dimerized Si(100) (2×1) carrying 5.1 Cl atoms/nm² on former H sites of an adlayer of one H per dimer atom, recoil ejection of SiCl from the surface, T = 0 K, supercell area 1.18 nm², one trajectory following a 9.554 eV outward normal recoil of the whole SiCl species, with its Si atom 1.93 Å deeper than the topmost atom and 3 Si–Si bonds to the surface | r²SCAN molecular dynamics | mag. moment on the SiCl (atomic spheres, 121.74 fs): 0.00 μB | mag. moment on the SiCl (atomic spheres, 161.34 fs): 0.23 μB
hexagonal AlN (P6_3mc, hexagonal), B4 structure, biaxial tension with εxx = εyy and σzz = 0, z ⊥ (11-20) | HSE06 on r²SCAN geometries (remark: on a coarse k-mesh that may miss the band edges) | Eg at the highest stress reached with r2SCAN: 2.34 eV
acac loss from adsorbed Rh(C2H4)(acac), giving Rh(C2H4)* + acac*, on Rh(111), acac: acetylacetonate | harmonic transition-state theory on RPBE//rev-vdW-DF2 | log10 kf(200 °C) in s⁻¹: 11.9 | log10 kf(300 °C) in s⁻¹: 12.1 | log10 kf(400 °C) in s⁻¹: 12.2 | 300 °C reverse rate constant per site at unit coverages, log10(k/s⁻¹): 10.1
gas-phase reaction Si(OtBu)4 → Si(OH)(OtBu)3 + Me2C=CH2 | transition-state theory on ωB97M-V//PBE0-D3(BJ) (remark: not checked against measurements) | common logarithm of the unimolecular rate coefficient in the high-pressure limit (s⁻¹), 200 °C: -11.3 | common logarithm of the unimolecular rate coefficient in the high-pressure limit (s⁻¹), 300 °C: -6.8 | common logarithm of the unimolecular rate coefficient in the high-pressure limit (s⁻¹), 400 °C: -3.6
glassy AlOF, reaction Al* + F* + CH3OH(g) → Al(OCH3)* + HF(g) at a top Al atom (originally bonded to 4 F and 2 O), rebuilt surface, 1.39 nm² simulation cell | HSE06-D3(BJ)//r²SCAN+rVV10 (remark: not checked against measurements; one site of one small amorphous model) | ligand-uptake reaction energy: 0.02 eV
an O vacancy holding one H in amorphous In-Ga-Zn oxide (In:Ga:Zn = 5:1:3), charge +1, with H bonded to In at 1.86 Å, In at 1.96 Å, and 2.52 Å from the nearest O | r²SCAN (remark: a learned potential made the glass; this method's wavenumbers just missed their lab check) | highest-frequency H vibrational mode (harmonic): 1444 cm-1 | Bader atomic charge of H: -0.42 e
antipolar Pbca-Hf0.5Zr0.5O2 with 12.5% of the host cations replaced by indium and 3.12% of the oxygen sites left vacant to compensate, zero pressure, one Hf14Zr14In4O62 SQS | HSE06 on r²SCAN+rVV10 geometries (remark: not checked against measurements) | relative energy with respect to the ferroelectric Pca2_1 phase: -5.7 meV per formula unit
a-InGaZnO (In:Ga:Zn = 3:2:1), 15 O atoms (those within 4 Å of the defect) at an O vacancy (charge 0; the missing O was bonded to 2 In and 2 Ga; nearest metals In at 1.9 Å, Ga at 2.2 Å, In at 2.3 Å, Ga at 2.4 Å and In at 2.9 Å) | r²SCAN (remark: not checked against measurements; a learned potential made the glass) | site-averaged initial-state O 1s CLBE shift relative to the same sites without the defect: 0.08 eV
Si0.5Ge0.5(100)-(2×1), with one H on each dimer atom, reaction Si-H* + SiMe3(NMe2) → Si-SiMe3* + HNMe2 (SiMe3(NMe2) = (dimethylamino)trimethylsilane), 1.22 nm² cell | r²SCAN+rVV10 (remark: this method missed its lab check on barriers; one random arrangement of the alloy) | activation barrier from the adsorbed state: 1.19 eV | transition-state energy referenced to the reactants at infinite separation: 0.73 eV
gaseous SnMeF, name: fluoro(methyl)tin | binary-encounter-Bethe (BEB) theory on Hartree-Fock orbitals with an ωB97M-V threshold (remark: not checked against measurements) | electron-impact total ionization cross section (TICS) at 10 eV: 0.242 Å² | electron-impact total ionization cross section (TICS) at 12 eV: 0.698 Å² | electron-impact total ionization cross section (TICS) at 15 eV: 1.37 Å² | electron-impact total ionization cross section (TICS) at 20 eV: 3.08 Å² | electron-impact total ionization cross section (TICS) at 30 eV: 5.44 Å² | electron-impact total ionization cross section (TICS) at 50 eV: 7.28 Å²
perovskite (CaTiO3)_8 cell with Sc occupying 1 and Nb occupying 1 of the Ti positions, lowest-energy configuration found, zero stress, space group P1, pseudocubic axes with a ≤ b ≤ c | r²SCAN+rVV10 (remark: this method missed its lab check; the cell is polar, so this may be a frozen ferroelectric's response) | ω_soft (E ∥ a): 50 cm-1 | frequency of the soft mode polarized along b: 50 cm-1 | soft TO mode frequency for E ∥ c: 70 cm-1 | fraction of the a-axis ionic permittivity due to the soft mode: 0.63 | fraction of the b-axis ionic permittivity due to the soft mode: 0.20 | soft-mode share of the c-axis lattice permittivity: 0.14
non-crystalline InGaZnO4 formed by cooling at 270 kelvin per picosecond, O atom (neighbours Ga at 1.91 Å (which has 4 O), Ga at 1.91 Å (3 O), Zn at 2.06 Å (4 O), In at 2.39 Å (6 O); 3.64 Å from the defect) at an O vacancy holding one H (charge 0; as H on metal; the missing O was bonded to 1 In, 1 Ga and 2 Zn; nearest metals Ga at 1.8 Å, Zn at 2.1 Å, In at 2.4 Å, Zn at 2.6 Å and Ga at 2.6 Å) | HSE06 on r²SCAN geometries (remark: a learned potential made the glass; this form is never the stable one in HSE06) | l = 0 component of the spin population in the atom's PAW augmentation sphere: 0.004 electrons | p-projected spin density integrated over the atomic PAW sphere: 0.046 electrons
initially bare monoclinic HfO2(-111), after adsorbing 10.7 HF per nm², 1.31 nm² cell | r²SCAN+rVV10 (remark: a rebuilt layer, which a real surface needn't reach) | Q_Bader (mean) of added H bound to 1 O: 0.65 e | average H–O bond length of added H bonded to 1 O: 0.985 Å
the gas-phase ion-pair formation e⁻ + SiFCl2Br → SiCl2Br⁺ + F⁻ + e⁻ | ωB97M-V//ωB97X-D3(BJ) (remark: not checked against measurements) | 0 K thermochemical limit for the reaction: 10.90 eV
solid Zn4(C6H10NO2)4(Me)4 (C6H10NO2 has SMILES O=C([O-])N1CCCCC1), molecular crystal, space group P42/n, 2 formula units per primitive cell | rev-vdW-DF2 | average Zn-O bond distance: 2.058 Å | average Zn-C bond distance: 1.959 Å | closest intermolecular H···H contact: 2.17 Å | shortest C···H contact between neighbouring molecules: 2.89 Å | closest intermolecular C···C contact: 3.56 Å | shortest Zn···C contact between neighbouring molecules: 3.94 Å
CuAu-type In0.5Ga0.5As, As-on-In antisite (As_In), spin state with total moment 0 μB for defect charge +2 and 1 μB for defect charge +1 | HSE06 | offset ΔQ of the potential energy curve minima for charge states +2 and +1: 2.16 amu^½ Å | max. atomic displacement, +2/+1: 0.10 Å
gas-phase dissociative electron attachment e⁻ + GaH2(NMe2) → GaH2 + NMe2⁻ | B2GP-PLYP-D3(BJ)//ωB97X-D3(BJ) (remark: not checked against measurements) | 0 K thermochemical limit for the reaction: 3.06 eV
the aqueous half-reaction [CrO2Cl2(OH)]⁻ + H2O + 3 H⁺ + 3 e⁻ ⇌ [CrCl2(OH)2(H2O)2]⁻ | ωB97M-V/SMD//B3LYP-D4 with 12 explicit outer waters (remark: the method's mean absolute error on like measurements is 0.19 V; a species often fell apart among outer waters) | E° vs SHE: 1.78 V
amorphous Al2O3 with 7.2 OH/nm², reaction [CH3S]* + Mo(CO)6 → [CH3S]Mo(CO)5* + CO at a full inhibitor layer of methanethiol (bound by MeSH + OH* → CH3S* + H2O; 4.5 per nm²), supercell area 1.11 nm², p_gas = 10 Pa | transition-state theory on HSE06-D3(BJ)//r²SCAN+rVV10 (remark: not checked against measurements; one patch of a glass that a learned potential made; the slab has a lower form; with estimated vibrations) | Arrhenius activation energy referenced to the adsorbed state at 250 °C: 1.28 eV | log10 of the rate constant from the adsorbed state in s⁻¹ at 250 °C: 0.6 | log10 of the backward rate constant (s⁻¹) at 250 °C: 8.9 | log10 of the reactive sticking coefficient at 250 °C: -9.3
gaseous B(OtBu), name: (tert-butoxo)boron | ωB97M-V//ωB97X-D3(BJ) (remark: not checked against measurements) | adiabatic ionization energy (cation is a weakly bound complex of fragments): 8.25 eV
a-SiO2 with 4.1 F atoms/nm², etch step (*O)2SiF2 + HF(g) + NH3(g) → (*O)SiF3 + *OH + NH3(g) (HF breaking the Si-O back bond, with NH3 as the proton's relay), at the silicon atom that originally has 1.56 and 1.58 Å Si-F bonds and 1.60 and 1.61 Å Si-O bonds, losing the 1.61 Å bond, 1.45 nm² per cell | r²SCAN+rVV10 (remark: this method missed its lab check on barriers; a barrierless path may exist; a higher saddle may lie on the way; one patch of a glass that a learned potential made; one site of one small amorphous model; the saddle covers only a later part of the step; the saddle covers only part of the step; the surface is metastable, as it has a lower form) | transition-state energy relative to the adsorbed products: 0.06 eV
amorphous Si2N2O (1.7 NH2/nm², 3.4 OH/nm², 3.4 NH/nm²), reaction O-H* + SiH3Me → O-SiH2Me* + H2 (SiH3Me = methylsilane), 1.18 nm² surface unit cell | HSE06-D3(BJ)//r²SCAN+rVV10 (remark: not checked against measurements; its edge-sharing tetrahedra may be unusually reactive; one patch of a glass that a learned potential made; the slab has a lower form) | energy of the separated products relative to the separated reactants: -1.12 eV
c-BN, As interstitial (As_i) | r²SCAN (remark: the guest may have taken a host atom's site) | QTAIM charge of the As atom with the defect in the +3 charge state: 2.22 e | QTAIM charge of the As atom with the defect in the +1 charge state: 1.75 e | QTAIM charge of the As atom with the defect in the 0 charge state: -0.85 e | QTAIM charge of the As atom with the defect in the -1 charge state: -0.67 e
fluorinated silica glass (SiOF) at 7 at.% F (simulated as Si36F8O68), reaction Si-O + NH3 → Si-NH2 + H-O of one molecule with one Si-O bond, for a single 1.61 Å bond selected for its low transition-state energy, attacked Si coordinated by 1 F and 3 O, leaving O by 2 Si, Si–O–Si angle 135° | PBE0-D3(BJ) on r²SCAN+rVV10 geometries (remark: the same calculation in r2SCAN+rVV10 missed its lab check on reaction energies; the glass is a bond-switching model) | ΔE_rxn (vs. free molecule + empty glass, negative = favourable): 0.18 eV
the reaction MoHOCl2* → MoOCl2* + H* on Mo(110) | harmonic transition-state theory on optB88-vdW//rev-vdW-DF2 (remark: the same calculation in rev-vdW-DF2 missed its lab check on barriers; only an estimate, as no saddle converged) | 300 °C reverse rate constant per site at unit coverages, log10(k/s⁻¹): 10.8
tetragonal TlCu2S2 (I4/mmm, tetragonal), cell and coordinates from the r²SCAN meta-GGA | LAK | average Fermi velocity: 3.38 ×10⁵ m/s
reaction InH2(NH3)(g) + e⁻ → InH2⁻(g) + NH3(g) | r²SCAN-D4//ωB97X-D3(BJ) (remark: not checked against measurements) | 0 K thermochemical limit for the reaction: -0.69 eV
SiH2I2* → SiH2I* + I* on the Si/Ti-terminated C54-TiSi2(131) surface (lattice parameters a < b < c) | rev-vdW-DF2 (remark: not checked against measurements; an adsorbate has partly split) | ΔEr (each adsorbed species calculated separately): -1.09 eV
pristine NiO(100) surface, etch step CHF3(g) → CHF2 (near the surface, with no covalent bond to it) + F (on 1 Ni) (CHF3 breaking its C-F bond), surface unit cell of 1.38 nm² | HSE06-D3(BJ)//r²SCAN+rVV10 (remark: not checked against measurements; no Hubbard U) | adsorption energy E_ads prior to reaction, with negative values for exothermic adsorption: -0.28 eV
SrAu5 (P6/mmm) | r²SCAN with spin–orbit coupling (remark: not checked against measurements) | G/A (ballistic) across (0001): 0.643 ×10¹⁵ S/m² | G/A (ballistic) across (10-10): 0.408 ×10¹⁵ S/m² | G/A (ballistic) across (11-20): 0.423 ×10¹⁵ S/m² | G/A (ballistic) across (10-11): 0.585 ×10¹⁵ S/m² | ⟨G/A⟩ in the ballistic limit, averaged over all plane normals: 0.515 ×10¹⁵ S/m²
H transfer from adsorbed CHNH2 to the Mo/Si-terminated tetragonal MoSi2(110) surface to give CHNH* and H* | harmonic transition-state theory on rev-vdW-DF2 (remark: this method missed its lab check on barriers) | log10 kf(200 °C) in s⁻¹: 4.7 | log10 kf(300 °C) in s⁻¹: 6.1 | log10 kf(400 °C) in s⁻¹: 7.1 | 300 °C reverse rate constant per site at unit coverages, log10(k/s⁻¹): -1.0
the aqueous cleavage of the Si-N bond of Si(NH2)(OH)2-NHSiH3 (a cluster model of silicon nitride) by OH⁻, 3 further explicit waters, etchant at 1 mol/L, associative path | PBE0-D3(BJ)/SMD//B3LYP-D4 (remark: this method missed its lab check; in ωB97M-V/SMD it lies below a neighboring minimum, so is no barrier from that side) | ΔG(isolated reactants → H-transfer TS4) at 25 °C: 37.2 kJ/mol | Gibbs energy of the fifth transition state relative to the separated reactants (Si-N breaks and H transfer, 25 °C): 41.8 kJ/mol